First-principles data

Formula  Space group  System  Method  Remark  Surface energy per unit area [J/m^2]  observed
hexagonal YSc₂Al₆  P6/mmm, hexagonal  (101̄0) face, 6.7 Å thick layer  r²SCAN+SOC  doubtful: it includes the strain energy of another functional's geometry  1.38  -
rhombohedral Sc₄Ru₂ZnGa  R3̄m, rhombohedral  (112̄0) face, 9.1 Å thick layer  PBEsol  -  1.56  -
tetragonal Nb₄CrSi₃  I4/mcm, tetragonal  (101) face, 8.8 Å thick layer  PET-OMat-S (machine-learned potential)  -  2.26  -
orthorhombic CoGeTe  Pbca, orthorhombic  (001) face, 16.5 Å thick layer  HISS+SOC  doubtful: it includes the strain energy of another functional's geometry  0.84  -
CaLaCo4Ge4  P4/mmm  (101) surface, 7.4 Å film  HSE06  doubtful: it includes the strain energy of another functional's geometry  1.60  -
trigonal Y₃Sb₂Se  P3̄m1, trigonal  (112̄0) face, 8.5 Å thick layer  r²SCAN  -  1.04  -
tetragonal Cu₈Ge  I4/mmm, tetragonal  (100) face, 3.8 Å thick layer  r²SCAN  -  1.73  -
ZnGeN2  I-42d  (110) surface, 6.4 Å film  r²SCAN  -  1.92  -
trigonal CsYMnBr₆  P312, trigonal  (112̄0) face, 10.5 Å thick layer  HSE06  -  0.16  -
trigonal Sc₃Ru₂Ir  P3̄m1, trigonal  (101̄0) face, 11.7 Å thick layer  r²SCAN+SOC  doubtful: it includes the strain energy of another functional's geometry  2.28  -
monoclinic Cd₆SSe₄Te  C2, monoclinic  (100) face, 12.9 Å thick layer  PET-MAD-S 1.6 (machine-learned potential)  -  0.36  -
trigonal FeIr₂  P3̄m1, trigonal  (112̄0) face, 5.3 Å thick layer  r²SCAN  -  2.87  -
tetragonal TaV₅W₄  P4/mmm, tetragonal  (110) face, 8.7 Å thick layer  PET-MAD-S 1.6 (machine-learned potential)  -  3.25  -
tetragonal CdO  I4/m, tetragonal  (110) face, 12.8 Å thick layer  PBEsol  -  0.43  CdO (Fm-3m): mean surface energy = 0.5 J/m² (rough surface enthalpy from heat of dissolution of powder, heat of solution calorimetry)
hexagonal MnFe₆Ge₆  P6/mmm, hexagonal  (101̄1) face, 3.8 Å thick layer  PBEsol  -  1.53  -
hexagonal Sc₆MnAs₂  P6̄2m, hexagonal  (101̄0) face, 18.7 Å thick layer  r²SCAN+rVV10  -  1.28  -
LaPt4Zn2Al  R-3m  (10-10) surface, 6.2 Å film  vdW-DF3-opt2  doubtful: it includes the strain energy of another functional's geometry  1.60  -
Ga3Al2P5  C2  (100) surface, 4.3 Å film  HISS  doubtful: it includes the strain energy of another functional's geometry  1.64  -
tetragonal Ba₂Y₂Ge₂O  I4/mmm, tetragonal  (100) face, 9.3 Å thick layer  r²SCAN  -  0.95  -
orthorhombic Co₃Ga₂Ge₂  Immm, orthorhombic  (100) face, 7.8 Å thick layer  HSE06  doubtful: it includes the strain energy of another functional's geometry  1.43  -
tetragonal Rh₅Zn₄Si  P4/mmm, tetragonal  (110) face, 6.2 Å thick layer  r²SCAN+SOC  doubtful: it includes the strain energy of another functional's geometry  1.86  -
trigonal HgAsP  P3m1, trigonal  (112̄0) face, 5.2 Å thick layer  HISS  doubtful: it includes the strain energy of another functional's geometry  0.37  -
monoclinic SrCuTaS₄  P2₁/m, monoclinic  (100) face, 11.1 Å thick layer  r²SCAN  -  1.18  -
trigonal CaAu₂AgZn₂  P3̄m1, trigonal  (112̄0) face, 8.9 Å thick layer  PBEsol  -  1.07  -